Within PBE0, triclinic CaGe2O5 is found to have a theoretical max. energy gap near EF of 5.364 eV and a theoretical energy gap between occupied and unoccupied states of 5.364 eV.
Within HSE, a N dopant on an O site (site 1 of 3) in WO3 (tungsten(VI) oxide) (Pbcm, orthorhombic) (substituted fraction x = 1/24) is found to have a theoretical max. energy gap near EF of 1.676 eV, a theoretical energy gap between occupied and unoccupied states of 1.676 eV, a cell spin magnetic moment of 1 μB and a max. atomic spin moment ms of 0.665 μB. When WO3 (P21/c) is measured, the band gap is 2.7 eV (n-type).
Within DD-r2SCANH, Ruddlesden-Popper barium orthostannate (I4/mmm, tetragonal) is found to have a theoretical max. energy gap near EF of 5.625 eV and a theoretical energy gap between occupied and unoccupied states of 5.625 eV.
Within WC, a neutral In-on-Ga antisite in InGaAl2N4 (I-4) (32-atom cell) is found to have a theoretical max. energy gap near EF of 2.143 eV and a theoretical energy gap between occupied and unoccupied states of 2.143 eV.
Within r²SCAN, a Tl dopant on a Ga site (site 1 of 2) in Al3Ga2InSb6 (Pm, monoclinic) (substituted fraction x = 1/8) is found to have a theoretical max. energy gap near EF of 0.902 eV and a theoretical energy gap between occupied and unoccupied states of 0.902 eV.
Within HSE, KNaTl2O2 (Cm) is found to have a theoretical max. energy gap near EF of 1.706 eV and a theoretical energy gap between occupied and unoccupied states of 1.706 eV.
Within DSH, Cu2ZnSnS4 (CZTS) (I-4, tetragonal) is found to have a theoretical max. energy gap near EF of 1.687 eV and a theoretical energy gap between occupied and unoccupied states of 1.687 eV.
A neutral As-site vacancy (next to 1 Ga and 3 In) in Ga2In5P4As3 (Cm, monoclinic) (42-atom host supercell) was studied in vdW-DF2, where its theoretical max. energy gap near EF equals 0.591 eV and its theoretical energy gap between occupied and unoccupied states equals 0.000 eV.
A H dopant on an O site in rhombohedral LAO (R-3c, rhombohedral) (substituted fraction x = 1/24) was studied in HSE, where its theoretical max. energy gap near EF equals 5.013 eV and its theoretical energy gap between occupied and unoccupied states equals 0.000 eV. Measurements on undoped LaAlO3 (perovskite, R-3c) find a band gap of 5.6 eV.
Within DD-PBE0, a F dopant on an O site in FeLiC2O6 (R-3, rhombohedral) (substituted fraction x = 1/24) (remark: not the ground state) is found to have a theoretical max. energy gap near EF of 1.863 eV, a theoretical energy gap between occupied and unoccupied states of 0.863 eV, a cell spin magnetic moment of 19 μB and a max. atomic spin moment ms of 4.196 μB.
Within WC, a neutral I vacancy (site 1 of 2) in BaSrTl2I6 (R3) (30-atom cell) is found to have a theoretical max. energy gap near EF of 2.253 eV and a theoretical energy gap between occupied and unoccupied states of 0.463 eV.
Zn3SSe2 (P3m1, trigonal) was studied in HSE, where its theoretical max. energy gap near EF equals 2.556 eV and its theoretical energy gap between occupied and unoccupied states equals 2.556 eV.
Fe substituting for Si in β-Y2Si2O7 (C2/m) (1 in 6) was studied in HSE, where its theoretical max. energy gap near EF equals 2.175 eV, its theoretical energy gap between occupied and unoccupied states equals 2.175 eV, its cell spin magnetic moment equals 4 μB and its max. atomic spin moment ms equals 3.213 μB.
A Ga dopant on an Al site (next to 3 Sb and 1 Se) in Al5Sb3Se3 (Pmm2, orthorhombic) (substituted fraction x = 1/20) was studied in GGA-PBEsol, where its theoretical max. energy gap near EF equals 0.646 eV and its theoretical energy gap between occupied and unoccupied states equals 0.646 eV.
Within HSE, a P dopant on a S site in ZnGa2S4 (zinc thiogallate) (P-42m, tetragonal) (substituted fraction x = 1/16) is found to have a theoretical max. energy gap near EF of 1.779 eV, a theoretical energy gap between occupied and unoccupied states of 1.779 eV, a cell spin magnetic moment of 1 μB and a max. atomic spin moment ms of 0.473 μB.
Within r2SCAN0, a neutral Se-site vacancy in PbSe2 (lead diselenide) (Pnnm, orthorhombic) (24-atom host supercell) is found to have a theoretical max. energy gap near EF of 1.826 eV and a theoretical energy gap between occupied and unoccupied states of 1.826 eV.